Sc3Ag2Zn (P4/mmm)
functional: r2SCAN
bulk modulus: 87 GPa

Mo2AlC MAX phase
functional: r2SCAN
remark: metallic, and in good metals electrons carry most of the heat
electronic part of the thermal conductivity at 300 K derived from the electrical resistivity via the W–F law: 46 W/mK
K/μ: 1.61
P-wave velocity VP: 7.25 km s⁻¹
S-wave velocity VS: 4.22 km s⁻¹
Debye velocity: 4.68 km s⁻¹
Debye temperature (ΘD): 590 K
glass limit of κ_lat: 1.6 W/mK

Sr5Ca6La (Immm, No. 71)
functional: r2SCAN
average atomic basin volume of strontium from Bader analysis: 35.5 Å^3
average atomic basin volume of calcium from Bader analysis: 50.2 Å^3
average atomic basin volume of lanthanum from Bader analysis: 97.4 Å^3

CuAuF5 (C2/c, No. 15)
functional: r2SCAN+rVV10
DOS effective mass md* of the conduction band: 15 m_e
conduction-band effective DOS at 300 K: 1.5e+21 per cm³
energy distance to the next-lowest conduction band with the same spin orientation: 0.00 eV
hole effective mass mp*: 9.6 m_e
valence band DOS mass: 12 m_e
valence band effective density of states Nv at 300 K: 1e+21 per cm³

Chevrel phase HoMo6S8
functional: r2SCAN
elastic tensor component C11: 134 GPa
elastic tensor component C12: 55.3 GPa
elastic tensor component C13: 72.1 GPa
elastic tensor component C33: 254 GPa
elastic tensor component C44: 58.2 GPa
elastic tensor component C14: 18.7 GPa

PbCeV2O8 (I-4m2, No. 119)
functional: r2SCAN + spin-orbit coupling
energy separation of the spin-split valence bands: 2 meV
conduction-band spin splitting: 0.00 meV

Co4PdS8 (C2/m, No. 12)
functional: r2SCAN
lightness (L*): 73
CIE 1976 a* coordinate: 0.00
CIE b*: -2
C* (CIELAB color): 2

YbGa5 (I4/mmm)
functional: r2SCAN
DOS at EF: 0.29 per eV per atom